DFT results

compound; system; method; remark; result
α-cristobalite SiO2(101) terminated by 4.9 non-geminal single silanol groups per nm²; "reaction Hf-O-H* + SiH3(NiPr2) → Hf-O-SiH3* + HNiPr2 (next cycle's ligand exchange; following O-H* + HfCl4 → O-HfCl3* + HCl and then O-HfCl3* + H2O → O-HfCl2(OH)* + HCl and then O-HfCl2(OH)* + H2O → O-HfCl(OH)2* + HCl and then O-HfCl(OH)2* + H2O → O-Hf(OH)3* + HCl; the grafted Hf is bonded to one O and one OH of the surface), 1.63 nm² simulation cell"; r2SCAN+rVV10; this method missed its lab check on barriers; "activation barrier relative to the adsorbed state 0.35 eV; energy of the transition state above the separated reactants -0.51 eV; E_a,rev (from adsorbed products) 1.02 eV; E_a,overall incl. desorption (largest energy increase from any state to a later one) 0.78 eV"
Si(100)-2×1 with the dangling bond of every dimer atom saturated by one Cl; etch step (*Si)2(*SiCl)SiCl + H2O(g) → (*Si)2(*SiCl)Si(OH) + HCl(g) (H2O replacing Cl), lateral cell size: 1.18 nm²; rev-vdW-DF2//r2SCAN+rVV10; r2SCAN+rVV10 missed its lab check on barriers; "activation barrier relative to the adsorbed reactants 0.76 eV; ΔE_TS vs. isolated reactants 0.42 eV; E_a,rev (from adsorbed products) 0.26 eV; effective activation energy E_a,eff (largest rise from any state to any subsequent state, desorption included) 0.76 eV"